Crystal & Symmetry & System & Theory & Remark & Result & lab value \\
\hline
orthorhombic Ta$_2$Ge & Pnma & - & r²SCAN-L & - & density of states within about 0.4 eV of the Fermi level 0.379 states/eV per atom & - \\
trigonal Cr$_2$TiW$_2$N$_5$ & P3m1 & - & hybrid DFT (HSE06) & - & density of states within about 0.4 eV of the Fermi level 0.514 states/eV per atom & - \\
hexagonal gadolinium oxide & P-3m1 & Na$_\text{Gd}$, doped with 25% sodium & DFT (PBEsol) & - & net spin moment of the cell 19 μB; largest spin moment on one atom 6.817 μB & - \\
tetragonal AgCuGa$_4$ & P4/mmm & - & r²SCAN+rVV10 & - & density of states within about 0.2 eV of the Fermi level 0.273 states/eV per atom & - \\
monoclinic TaMo$_2$S$_3$Se$_3$ & Cm & nanosheet, 1L & HSE06+D3(BJ) & doubtful: it includes the strain energy of another functional's geometry & energy of formation -0.80 eV per atom & - \\
tetragonal ScTa$_4$Fe$_5$ & P4/mmm & (1 1 0) slab, 4.3-Å-thick slab & hybrid DFT (HSE06) & - & calculated band gap 0.00 eV & - \\
trigonal Hf$_4$Bi$_2$AsP & P-3m1 & neutral Hf$_\text{i}$, 32-atom supercell, elemental reference states & MACE-MPA-0 (machine-learned potential) & - & defect formation energy 3.58 eV & - \\
tetragonal HfNi$_2$Si$_2$ & I4/mmm & Cu$_\text{Si}$, 1 in every 10 substituted & PET-OMat-S (machine-learned potential) & - & substitution energy 1.70 eV & - \\
monoclinic B$_5$P$_2$AsSb$_2$ & C2 & - & DFT (r2SCAN) & - & energy of formation -0.03 eV per atom & - \\
orthorhombic silver gallium oxide (AgGaO$_2$) & Pna2$_1$ & (0 1 0) slab, 14.2-Å-thick slab & hybrid DFT (HSE06) & - & calculated band gap 1.81 eV & bulk AgGaO2 (β, cristobalite structure, Pna21): band gap = 2.18 eV \\
cubic K$_2$FeO$_6$I & Fm-3m & neutral He$_\text{i}$, 40-atom supercell, elemental reference states & rMS-RPBEl & not the ground state; doubtful: it includes the strain energy of another functional's geometry & defect formation energy 2.15 eV & - \\
hexagonal VMoSi & P-62m & - & PET-OMat-S (machine-learned potential) & - & bulk modulus 210 GPa & - \\
CoPSe & Pca21 & S substituting for P, 1 in 8 & r²SCAN+rVV10 & - & substitution energy 0.48 eV & - \\
Sn2O3 & C2/m & - & DFT-LDA & - & mean electron mass 0.30 electron masses & - \\
Mg$_2$MnCl$_6$ & - & O$_\text{Cl}$ (next to 1 Mg and 2 Mn) in a sheet, 1 in every 18 substituted & DFT-LDA & - & electron affinity 5.94 eV & - \\
orthorhombic Ca$_3$SiO & Imma & Pd$_\text{Ca}$ (10-fold site), 1 in every 18 substituted & vdW-DF3-opt1 & doubtful: it includes the strain energy of another functional's geometry & substitution energy 1.84 eV & - \\
tetragonal Ca$_5$Mg$_4$Al & P4/mmm & (1 1 0) slab, 8.2-Å-thick slab & PET-OMat-S (machine-learned potential) & - & surface energy 0.54 J/m² & - \\
monoclinic InGa$_3$As$_2$Sb$_2$ & Cm & - & DFT (PBEsol) & - & transverse speed of sound in a polycrystal 2.312 km/s; elastic Debye temperature 255.6 K & - \\
MnFeGe & Pnma & (001) surface, 11.2 Å film & HISS & doubtful: it includes the strain energy of another functional's geometry & surface energy 1.18 J/m² & - \\
rhombohedral V$_3$Mo$_3$Sb$_2$ & R32 & (10-10) slab, 4.1-Å-thick slab & hybrid DFT (HSE06) & - & work function 4.08 eV & - \\
PtSSe & Pm & - & HSE06+D3 & - & lattice constant a 5.223 Å; lattice constant b 3.617 Å; lattice constant c 12.54 Å; density 8.582 g/cm³; mean distance to the nearest neighbour 2.411 Å; β of the conventional cell 90.15 ° & - \\
orthorhombic CaMg$_4$Ir & Pmma & - & DFT (PBEsol) & - & density of states within about 0.4 eV of the Fermi level 0.501 states/eV per atom & - \\
Na4C4P3N & Fmm2 & - & DFT (r2SCAN) & - & density 1.619 g/cm³; mean distance to the nearest neighbour 1.827 Å; lattice constant a 8.404 Å; lattice constant b 10.81 Å; lattice constant c 11.16 Å; mean distance from N to its nearest neighbour 1.175 Å & - \\
monoclinic Mo$_9$Pt$_2$Ag & P2/m & neutral Vac$_\text{Pt}$, 24-atom supercell, elemental reference states & DFT (r2SCAN) & - & defect formation energy 4.01 eV & - \\
tetragonal AgCu$_4$ & I4/mmm & (1 1 0) slab, 3.8-Å-thick slab & GAM & doubtful & density of states within about 0.2 eV of the Fermi level 0.399 states/eV per atom & - \\
cubic AgZn$_4$In & F-43m & Cd$_\text{Zn}$, 1 in every 16 substituted & hybrid DFT (HSE06) & doubtful: it includes the strain energy of another functional's geometry & substitution energy 0.05 eV & - \\
orthorhombic InGaSSe & Pmn2$_1$ & - & DFT-LDA & - & mean electron mass 0.23 electron masses & - \\
NbW3 & Fm-3m & (110) surface, 9.0 Å film & WC & doubtful: it includes the strain energy of another functional's geometry & surface energy 3.43 J/m² & - \\
rhombohedral ordered Sr$_{0.75}$Ca$_{0.25}$Al$_2$ & R3m & K$_\text{Sr}$ (next to 12 Al, 3 Ca and 1 Sr), 1 in every 12 substituted & r²SCAN+SOC & doubtful & substitution energy 1.38 eV & - \\
NbPd2 & I4/mmm & (110) surface, 11.8 Å film & r²SCAN+rVV10 & - & density of states within about 0.2 eV of the Fermi level 0.676 states/eV per atom & - \\
L10 VPt & - & - & DFT-LDA & - & calculated band gap 0.00 eV & - \\
cubic TiFe$_2$Ga & Fm-3m & (1 1 0) slab, 6.1-Å-thick slab & DFT (r2SCAN) & - & net moment 0.86 μB per atom & - \\